Calculated properties

When Cu3Ti-type SnCu3 ((001) top surface, in-plane current perpendicular to [100], single crystal, fully diffuse surfaces, setting with a < b) is calculated with r2SCAN + a Boltzmann size-effect model (remark: not checked against measurements; its bulk resistivity comes from a calculation that missed its lab check), the 295 K resistivity of a 5 nm-thick film is 13.6 μΩ cm, the 295 K resistivity of a 10 nm-thick film is 10.2 μΩ cm and the 295 K resistivity of a 20 nm-thick film is 8.22 μΩ cm.
We ran r2SCAN with spin–orbit coupling + a Boltzmann size-effect model on gamma2′-CdAu (Fuchs–Sondheimer p = 0, no grain-boundary scattering, averaged over orientations) (remark: not checked against measurements; its bulk resistivity comes from a calculation that missed its lab check) and found that its 295 K resistivity of a 5 nm-thick film is 18.6 μΩ cm, its 295 K resistivity of a 10 nm-thick film is 14.2 μΩ cm, its 295 K resistivity of a 20 nm-thick film is 11.8 μΩ cm and its 295 K resistivity of a 50 nm-thick film is 10.4 μΩ cm.
When LiCu2Ge (space group Fm-3m) (averaged over orientations, single crystal with fully diffuse surfaces) is calculated with r2SCAN + a Boltzmann size-effect model (remark: not checked against measurements; its bulk resistivity comes from a calculation that missed its lab check), the 295 K resistivity of a 5 nm-thick film is 15.8 μΩ cm, the 295 K resistivity of a 10 nm-thick film is 11.6 μΩ cm, the 295 K resistivity of a 20 nm-thick film is 9.34 μΩ cm and the 295 K resistivity of a 50 nm-thick film is 7.91 μΩ cm.
When YNi2Si2 (space group I4/mmm) ((100) top surface, current in that plane and perpendicular to [010], single crystal with fully diffuse surfaces) is calculated with r2SCAN + a Boltzmann size-effect model (remark: not checked against measurements; its bulk resistivity comes from a calculation that missed its lab check), the 295 K resistivity of a 5 nm-thick film is 17.7 μΩ cm, the 295 K resistivity of a 10 nm-thick film is 14.8 μΩ cm and the 295 K resistivity of a 20 nm-thick film is 13.3 μΩ cm.
We ran r2SCAN + a Boltzmann size-effect model on D019 SnNi3 (J ∥ [11-20] on (0001), single crystal, Fuchs-Sondheimer-type diffuse surfaces with p = 0) (remark: not checked against measurements; its bulk resistivity comes from a calculation that missed its lab check) and found that its 295 K resistivity of a 5 nm-thick film is 45.7 μΩ cm, its 295 K resistivity of a 10 nm-thick film is 31.9 μΩ cm and its 295 K resistivity of a 20 nm-thick film is 24.3 μΩ cm.
When tetragonal Mo5Si3 (space group I4/mcm) ((100) top surface, current along [001], single crystal with fully diffuse surfaces) is calculated with r2SCAN + a Boltzmann size-effect model (remark: not checked against measurements; its bulk resistivity comes from a calculation that missed its lab check), the 295 K resistivity of a 5 nm-thick film is 65.3 μΩ cm, the 295 K resistivity of a 10 nm-thick film is 56.4 μΩ cm and the 295 K resistivity of a 20 nm-thick film is 52.0 μΩ cm.
We ran r2SCAN + a Boltzmann size-effect model on Pt5Ca (space group P6/mmm) ((11-20) surface orientation, in-plane transport direction orthogonal to [0001], no grain boundaries, purely diffuse surface scattering) (remark: not checked against measurements; its bulk resistivity comes from a calculation that missed its lab check) and found that its 295 K resistivity of a 5 nm-thick film is 37.0 μΩ cm, its 295 K resistivity of a 10 nm-thick film is 28.6 μΩ cm and its 295 K resistivity of a 20 nm-thick film is 24.3 μΩ cm.
When CdPt (space group P4/mmm) (Fuchs–Sondheimer p = 0, no grain-boundary scattering, averaged over orientations) is calculated with PBEsol + a Boltzmann size-effect model (remark: not checked against measurements; its bulk resistivity comes from a calculation that missed its lab check), the 295 K resistivity of a 5 nm-thick film is 13.0 μΩ cm, the 295 K resistivity of a 10 nm-thick film is 8.78 μΩ cm, the 295 K resistivity of a 20 nm-thick film is 6.36 μΩ cm and the 295 K resistivity of a 50 nm-thick film is 4.74 μΩ cm.
We ran r2SCAN + a Boltzmann size-effect model on PdY (space group Cmcm) ((110) surface orientation, in-plane transport direction orthogonal to [001], no grain boundaries, purely diffuse surface scattering) (remark: not checked against measurements; its bulk resistivity comes from a calculation that missed its lab check) and found that its 295 K resistivity of a 5 nm-thick film is 43.5 μΩ cm, its 295 K resistivity of a 10 nm-thick film is 34.5 μΩ cm and its 295 K resistivity of a 20 nm-thick film is 29.9 μΩ cm.
We ran r2SCAN + a Boltzmann size-effect model on Co2HfSi2 (space group I4/mmm) (J ∥ [1-10] on (111), single crystal, Fuchs-Sondheimer-type diffuse surfaces with p = 0) (remark: not checked against measurements; its bulk resistivity comes from a calculation that missed its lab check) and found that its 295 K resistivity of a 5 nm-thick film is 30.9 μΩ cm, its 295 K resistivity of a 10 nm-thick film is 24.6 μΩ cm and its 295 K resistivity of a 20 nm-thick film is 21.1 μΩ cm.
We ran r2SCAN + a Boltzmann size-effect model on V3B2 (space group P4/mbm) ((100) top surface, current in that plane and perpendicular to [001], single crystal with fully diffuse surfaces) (remark: not checked against measurements; its bulk resistivity comes from a calculation that missed its lab check) and found that its 295 K resistivity of a 5 nm-thick film is 27.9 μΩ cm, its 295 K resistivity of a 10 nm-thick film is 20.3 μΩ cm and its 295 K resistivity of a 20 nm-thick film is 16.0 μΩ cm.
We ran r2SCAN with spin–orbit coupling + a Boltzmann size-effect model on fluorite-type Ga2Pt (space group Fm-3m) (Fuchs–Sondheimer p = 0, no grain-boundary scattering, averaged over orientations) (remark: not checked against measurements; its bulk resistivity comes from a calculation that missed its lab check; the phonons aren't converged) and found that its 295 K resistivity of a 5 nm-thick film is 19.7 μΩ cm, its 295 K resistivity of a 10 nm-thick film is 15.6 μΩ cm, its 295 K resistivity of a 20 nm-thick film is 13.5 μΩ cm and its 295 K resistivity of a 50 nm-thick film is 12.3 μΩ cm.